Crystal & Symmetry & System & Method & Remark & Surface energy per unit area [J m⁻²] \\
\hline
HfTaGe & P4/nmm & (101)-oriented surface, 10.2 Å film & r2SCAN+SOC & doubtful: it includes the strain energy of another functional's geometry & 2.86 \\
ScInSe$_{2}$ & R3m & (11-20)-oriented surface, 9.6 Å film & SevenNet-0 (machine-learned potential) & - & 0.42 \\
HgIn$_{4}$As$_{4}$Se & R3m & (11-20)-oriented surface, 8.6 Å film & PBEsol & - & 0.46 \\
LaY$_{5}$Sb$_{6}$ & C2/m & (010)-oriented surface, 6.5 Å film & r2SCAN+rVV10 & doubtful: it includes the strain energy of another functional's geometry & 1.36 \\
Co$_{2}$Pd$_{2}$Ni & I4mm & (110)-oriented surface, 7.4 Å film & HSE06 & doubtful: it includes the strain energy of another functional's geometry & 1.25 \\
Co2Cu5 & C2/m & (100) surface, 4.1 Å film & PBEsol & - & 2.10 \\
Hf$_{4}$Ru$_{3}$Ir & I4/mmm & (100)-oriented surface, 6.8 Å film & PET-OMAD-S (machine-learned potential) & - & 2.18 \\
Ir$_{3}$Co$_{4}$Pt & P4mm & (110)-oriented surface, 7.5 Å film & r2SCAN & - & 2.53 \\
Sr$_{2}$TeBr$_{2}$ & P-3m1 & (11-20)-oriented surface, 7.1 Å film & WC & doubtful: it includes the strain energy of another functional's geometry & 0.46 \\
TaNb$_{2}$Si$_{2}$ & P4/mbm & (100)-oriented surface, 13.4 Å film & PET-OMAD-S (machine-learned potential) & - & 2.66 \\
TaV$_{5}$C$_{4}$ & C2/m & (100)-oriented surface, 18.4 Å film & WC & doubtful: it includes the strain energy of another functional's geometry & 2.73 \\
Ti2ZnGe3 & Amm2 & (110) surface, 7.7 Å film & PBEsol & - & 1.47 \\
ordered ScPtGa$_{1.5}$Al$_{0.5}$ & Cm & (010)-oriented surface, 6.3 Å film & PBEsol & - & 1.75 \\
KCNSe & Pbcm & (010)-oriented surface, 13.4 Å film & PBEsol & - & 0.18 \\
V$_{3}$Ru & Cmcm & (001)-oriented surface, 6.3 Å film & HSE03 & doubtful: it includes the strain energy of another functional's geometry & 3.24 \\
Ba$_{3}$Pt$_{7}$Ga$_{2}$ & C2/m & (100)-oriented surface, 13.8 Å film & rev-vdW-DF2 & doubtful: it includes the strain energy of another functional's geometry & 1.14 \\
LiO3 & Imm2 & (010) surface, 12.4 Å film & HSE06 & doubtful: it includes the strain energy of another functional's geometry & 0.42 \\
AgBi$_{2}$Se$_{3}$Cl & P2$_{1}$/m & (010)-oriented surface, 8.2 Å film & HISS & doubtful: it includes the strain energy of another functional's geometry & 0.29 \\
Ti4N5 & I4/m & (100) surface, 9.9 Å film & optB88-vdW & doubtful: it includes the strain energy of another functional's geometry & 1.71 \\
Ti$_{5}$Co$_{4}$Cu & P4/mmm & (110)-oriented surface, 8.3 Å film & r2SCAN+rVV10 & doubtful & 2.40 \\
Sc$_{4}$RhGa$_{3}$ & P4/mmm & (110)-oriented surface, 11.6 Å film & HSE06 & doubtful: it includes the strain energy of another functional's geometry & 1.34 \\
Ti$_{2}$TaMn$_{3}$ & P4/mmm & (110)-oriented surface, 6.3 Å film & r2SCAN & doubtful & 2.11 \\
ScPd$_{7}$Ga$_{2}$ & I4/mmm & (100)-oriented surface, 6.0 Å film & PBEsol & - & 1.73 \\
RbK2SnSb3 & Cm & (010) surface, 6.5 Å film & PBEsol & - & 0.30 \\